With DFT-PBEsol, we obtain for a neutral Pd monovacancy (VPd) in Al₃Pd₂Y in P6/mmm (54-atom cell) a density of states within about 0.4 eV of the Fermi energy of 0.426 states/eV per atom. With DFT (LDA), we obtain for a 2D slab of mercuric bromide in P3̄m1 (4 layers) an E_vac − E_CBM of 5.5 eV.